According to rSCAN, Sn substituting for Bi in rhombohedral Bi [R-3m] (1 in 32) (remark: doubtful) has a density of electronic states g(E) within roughly 0.4 eV on either side of the Fermi level of 0.228 states/eV per atom.